{"formula": "unpassivated (10-10) face of wurtzite ZnO", "case": "ordered monolayer of the phosphonic acid C10H6F17O3P (R-PO(OH)2 → RPO3H* + H*, R = 1H,1H,2H,2H-perfluorodecyl, H* on a surface anion)", "xc": "rev-vdW-DF2", "remark": "not checked against measurements; a small difference, which magnifies errors", "differential reaction energy per molecule from 1.99 to 2.39 molecules/nm² (negative = favorable) [eV]": -4.5, "differential reaction energy per molecule from 2.39 to 2.98 molecules/nm² (negative = favorable) [eV]": -4.2}
{"formula": "pristine palladium (111) substrate", "case": "C atom (bonded to H and 2 C, and to Pd of the surface) of intact adsorbed hexafluoroacetylacetone (enol), adsorbate coverage of 0.95 per nm²", "xc": "r2SCAN+rVV10", "carbon–hydrogen bond length [Å]": 1.09, "min. C-C bond distance [Å]": 1.43, "longest C–C bond [Å]": 1.47, "length of the C-Pd bond to the substrate [Å]": 2.23, "height relative to the topmost heavy atom of the surface before adsorption [Å]": 2.1}
{"formula": "the reactant complex of the gas-phase silylation RuF5 + Si2Cl6 → Ru(SiCl3)F4 + SiCl3F", "case": "quartet", "xc": "ωB97X-D3(BJ)", "Si–F separation for the bond created by the reaction [Å]": 3.01, "Si-F MBO (bond formed on reaction)": 0.00}
{"formula": "wurtzite AlN with C and O substituting for 2.08% and 2.08% of the anions, respectively", "case": "zero stress, Al48CN46O supercell, lowest-energy unconstrained polarization switching path found for 48 formula units", "xc": "r2SCAN+rVV10", "volume per cation at the transition state [Å3]": 21.20, "c/a ratio at the saddle point": 1.615, "calculated bandgap energy (at the transition state) [eV]": 4.3}
{"formula": "TiSi", "sg": "#62", "case": "dissolved Al, rich limits from the elemental reference phases or the onset of spontaneous vacancy formation, neglecting secondary compound phases", "xc": "optB86b-vdW on r2SCAN geometries", "remark": "not checked against measurements", "Q_int (equilibrium, Ti-rich, from the most stable site) [eV]": 6.88, "Q_int (equilibrium, Si-rich, from the most stable site) [eV]": 5.33}
{"formula": "amorphous In-Zn-O with In:Zn = 1:5", "case": "O atom (bonded to 2 In and 2 Zn; 2.63 Å from the defect) at an O vacancy (charge +2; the missing O was bonded to 2 In and 2 Zn; nearest metals In at 2.2 Å, Zn at 2.2 Å, In at 2.4 Å, Zn at 2.5 Å and Zn at 3.2 Å)", "xc": "LAK on r2SCAN geometries", "remark": "such values missed their lab check; a learned potential made the glass; the structure isn't a minimum in HSE06", "¹⁷O C_Q [MHz]": 2.62}
{"formula": "free-standing (111) slab of polar orthorhombic (Pca21) Hf0.5Zr0.5O2 with 6 cation layers", "case": "P along c, Hf and Zr in alternate planes, 1×2 periodicity, 2 OH⁻ on the positive polar surface and 2 H⁺ on the negative polar surface, doping 2 Y_Hf and 1 V_O per 91 Å², dopant sites in the central layers", "xc": "LDA on r2SCAN+rVV10 geometries", "remark": "not checked against measurements", "E_sol (from bixbyite Y2O3, releasing m-HfO2) [eV per Y]": 0.570}
{"formula": "boundary diffusion of In in fcc Cu along the Σ11 (113)[1-10] symmetric tilt boundary", "xc": "RPBE", "remark": "the same calculation in r2SCAN missed its lab check", "energy of substitutional In above the most favourable In configuration there [eV]": 0.00, "energy of the In–vacancy pair on the Cu lattice sites above the In ground-state configuration there [eV]": 0.40}